## CaSiZn [P4/nmm, #129]
GGA-PBEsol results
bulk modulus: 61 GPa

## PdPt3Y2Zn2 [P3m1, #156]
GGA-PBEsol results
lowest optical phonon frequency at Γ (imaginary shown as negative): 60.10 cm^-1
ab-plane electron-phonon resistivity at 300 K: 13.49 μΩ·cm
c-axis resistivity due to electron-phonon scattering at 300 K: 20.76 μΩ·cm
electron-phonon coupling constant λ: 0.240
electron mean free path at 300 K: 10.66 nm